DFT results

Crystal	Space group	Case	Theory	Remark	Result	measured
substitutional B on the Te site in freestanding 2H-MoTe2 monolayer	-	-	r2SCAN+rVV10	such values missed their lab check	(0/1+) defect level above the top of the valence band -0.14 eV; (0/1+) defect level below the bottom of the conduction band 1.32 eV; charge-state transition energy E(+1/0) on the absolute vacuum scale -5.22 eV; (1-/0) defect level above the top of the valence band 0.51 eV; (1-/0) defect level below the bottom of the conduction band 0.67 eV; charge-state transition energy E(0/-1) on the absolute vacuum scale -4.57 eV	-
amorphous 1:1:4 indium-gallium-zinc oxide	-	Zn atom (with a share of the trapped electrons; neighbours O at 1.87, 2.00 and 2.49 Å; nearest metal Zn at 2.48 Å; 1.58 Å from the defect) at an O vacancy holding one H (charge -1; as H on metal; the missing O was bonded to 1 In, 1 Ga and 2 Zn; nearest metals Zn at 1.6 Å, In at 1.6 Å, Zn at 2.1 Å, Zn at 2.4 Å and Ga at 2.9 Å)	r²SCAN	a learned potential made the glass; it may ionize in a larger cell; metals trap two of the electrons, and in HSE06 such forms are almost never as stable as charge +1	increase in s-electron count within the atomic sphere relative to the same atom without the defect 0.08	-
the gas-phase dissociative electron attachment e⁻ + SnF4(NMe3) → SnF3(NMe3)⁻ (as loosely held pieces) + F	-	-	PBE0-D3(BJ)//ωB97X-D3(BJ)	not checked against measurements	thermodynamic threshold (T = 0 K) 1.50 eV	-
a-InGaZnO4	-	O atom (of a hydroxyl; neighbours Ga at 1.88 Å (which has 4 O), Zn at 2.28 Å (5 O), In at 2.31 Å (3 O); H at 1.021 Å; 1.02 Å from the defect) at interstitial H (charge -1; as a hydroxyl; nearest metals Ga at 2.3 Å, Ga at 2.5 Å, Zn at 2.8 Å, In at 2.9 Å and In at 3.0 Å)	HSE06 on r2SCAN geometries	such values missed their lab check; a learned potential made the glass; it may ionize in a larger cell; metals trap two of the electrons, and in HSE06 such forms are almost never as stable as charge +1; includes a lasting rearrangement of the glass	NQCC C_Q for ¹⁷O -4.00 MHz; asymmetry ηQ of the quadrupole coupling tensor 0.53	-
bond scission of adsorbed CH3N(CH2)CH2 that gives CH3N(CH)CH2* and H* on nickel (111)	-	-	harmonic transition-state theory on r2SCAN+rVV10//rev-vdW-DF2	the same calculation in rev-vdW-DF2 missed its lab check on barriers	log₁₀ of the forward rate constant kf (s⁻¹) at 200 °C 8.4; log₁₀ of the forward rate constant kf (s⁻¹) at 300 °C 9.3; log₁₀ of the forward rate constant kf (s⁻¹) at 400 °C 9.9; log10 of the site-normalized backward rate constant in s⁻¹ at unit coverages, 300 °C 7.5	-
monoclinic ZrO2	-	substitutional Ir on the Zr site (IrZr), charge state -1	r²SCAN	such values missed their lab check, which had only other elements	initial-state Zr 3d core-level shift ΔEB with respect to the perfect crystal for the atom at 3.9 Å from the defect centre -0.32 eV	-
transition state of the gas-phase reaction Al(CH3CH(CH3)O)(CH3)2 + Si(OOH)(OSiH3)3 → Al(OOSi(OSiH3)3)(CH3CH(CH3)O)(CH3) + CH4	-	singlet path; second reactant: a molecular model of a hydroperoxide; surface modeled: silica	ωB97X-D3(BJ)	another of the model's groups binds in the highest saddle, which may lie too low	magnitude of the imaginary vibrational frequency 1189 cm-1; additional inter-reactant Al–H bond distance 1.84 Å; bond order (Mayer) of the additional Al···H bonding interaction between the reactants 0.14; additional inter-reactant Al–O bond distance 1.87 Å; bond order (Mayer) of the additional Al···O bonding interaction between the reactants 0.61; additional inter-reactant O–Si bond distance 1.95 Å	-
Pca2₁ HfO2 with 3.12% Ba on cation sites, compensated by vacancies on 1.56% of O sites	-	fully relaxed, one Hf31BaO63 SQS, uniform shift-across (SA) switching path through Pbcm, O passing through the cation planes	r2SCAN+rVV10	this method missed its lab check; real films switch at far lower fields	homogeneous-switching coercive field from the path's steepest slope, forward 19.2 MV/cm; backward intrinsic coercive field (maximum-slope estimate from the switching path) 18.1 MV/cm	-
a-InZnO (In:Zn = 1:5)	-	O atom (neighbours Zn at 1.92 Å (which has 3 O), Zn at 1.95 Å (4 O), Zn at 1.97 Å (4 O), Zn at 2.11 Å (4 O); 3.3 Å from the defect) at an O vacancy holding one H (charge 0; as H on metal; the missing O was bonded to 2 In and 1 Zn; nearest metals In at 2.3 Å, Zn at 2.5 Å, Zn at 2.6 Å, In at 2.7 Å and In at 2.8 Å)	LAK on r2SCAN geometries	not checked against measurements; a learned potential made the glass; the structure isn't a minimum in HSE06; this form is never the stable one in HSE06	¹⁷O isotropic hyperfine coupling constant -29.8 MHz; ¹⁷O hyperfine coupling Axx (smallest-magnitude principal value) -20.5 MHz; ¹⁷O HFC tensor principal value of intermediate magnitude -20.9 MHz; largest-magnitude principal value of the ¹⁷O hyperfine tensor -48.0 MHz	-
cadmoselite (CdSe)	-	substitutional W on the Cd site (WCd)	r2SCAN+rVV10	the spin is unsure	unpaired-electron count n_unp at a net charge of +2 2; unpaired-electron count n_unp at a net charge of +1 3; μ_W in the PAW sphere at defect charge state q = +2 1.55 μB; μ_W in the PAW sphere at defect charge state q = +1 2.20 μB	-
the gas-phase dissociative electron attachment e⁻ + HfHCl2 → HfCl2⁻ + H	-	-	r2SCAN-D4//ωB97X-D3(BJ)	not checked against measurements	thermodynamic threshold (T = 0 K) 1.91 eV	-
Ga3Pt2	P-3m1, no. 164	-	r²SCAN	-	a-axis length 4.245 Å; unit-cell edge length c 5.242 Å	a = 4.23, c = 5.18 Å (Ni2Al3 type, X-ray diffraction)
N-doped 3C-SiC (F-43m) with 6.25% of the C sites substituted (3.0×10²¹ cm⁻³)	-	neutral dopants on a regular lattice, r2SCAN cell of the dopant-free crystal, SOC off	LAK on r2SCAN geometries	the same calculation in HSE06 missed its lab check	optical mass for the same number of electrons added to the frozen bands of the undoped host 0.419 m₀; rigid-band unscreened plasma energy of the pristine host at equal electron density 3.15 eV	-
clean MgO(100) surface	-	C atom (bonded to 3 H and C; one of 4 alike) of intact adsorbed Zr(NEtMe)4, adsorbate coverage of 0.71 per nm²	PBEsol ΔSCF on r2SCAN+rVV10 geometries	not checked against measurements	core-level C 1s binding-energy shift (relative to C bonded to 3 H and C in gaseous Zr(NEtMe)4) -0.83 eV	-
gaseous Ru(O2CH)	-	name: (formato)ruthenium	ωB97X-D3(BJ)	-	zero point energy (ZPE) 0.627 eV; harmonic wavenumber of the lowest-frequency vibration 187 cm-1; highest normal-mode frequency (harmonic) 3055 cm-1	-
few-layer MoSe2 (N = 4) with AbA BaB AbA BaB stacking order	-	stacking written from the bottom layer up, anion sites capitalized	rev-vdW-DF2	not checked against measurements	in-plane lattice parameter a constrained to the monolayer value 3.294 Å; interlayer E_bind (per interface) 22.99 meV Å⁻²; ΔV (top vacuum − bottom vacuum) 0.0 mV; out-of-plane 2D polarisation (positive upwards) 0.000 pC/m	-